DFT results

MS2 run on Cr2 Pt1 Rh5 in P4/mmm, dopants on mutually distant sites finished: density of states within about 0.4 eV of the Fermi energy = 0.870 states/eV per atom, spin polarization near the Fermi level = 27.36 %, total spin magnetic moment of the cell = 6.921 Bohr magnetons, highest spin magnetic moment among all atomic sites = 2.301 Bohr magnetons
HSE12 run on Ca3 Pt7 Zn2 in C2/m, Cd atom occupying a Zn lattice site, on 1 of 6 sublattice sites finished: density of states within about 0.4 eV of the Fermi energy = 0.352 states/eV per atom